Q: What does r²SCAN give for monoclinic K2Dy(CO3)(PO4) (space group P21/m) (remark: with a line 91% as strong at 952 cm⁻¹)?
A: The wavenumber of the most intense Raman band in the 700–1400 cm⁻¹ region is 1010 cm⁻¹.